First-principles data

Compound & Symmetry & Case & Theory & Work function [eV] \\
\hline
niobium ditelluride & P6$_{3}$/mmc, No. 194 & 2D form, 1 layer & r²SCAN+D3(BJ) & 4.71 \\
Zr$_{2}$PdGe$_{2}$(100) surface & P4/mbm, No. 127 & 13.2 Å film & PBEsol & 3.54 \\
VCu2 & I4/mmm & (001) surface, 11.3 Å film & r2SCAN & 4.07 \\
Ba3LaS4 & P2/c & (110) surface, 11.1 Å film & r²SCAN+SOC & 1.40 \\